First-principles data

When rhombohedral CsBrCl2 (R-3m) is calculated with DFT-r2SCAN (remark: without LO-TO splitting), the highest phonon wavenumber at q = 0 (without LO–TO splitting) is 270 cm-1. When LT-Mo2ZrO8 (+2% uniaxial strain along [010]) is calculated with DFT-r2SCAN (remark: without LO-TO splitting), the highest phonon wavenumber at q = 0 (without LO–TO splitting) is 1013 cm-1.